{"compound": "gaseous ZrF(NH2)", "system": "name: amidofluorozirconium", "method": "ωB97X-D3(BJ)", "remark": "a ground state's spin is unsure", "Hirshfeld charge of the zirconium atom [e]": 0.49, "Hirshfeld charge of the fluorine atom [e]": -0.31, "net Hirshfeld charge on the amido (NH2) group [e]": -0.19, "Hirshfeld spin density on Zr": 1.94, "Hirshfeld spin density on F": 0.02, "Hirshfeld ρ_spin(NH2)": 0.03}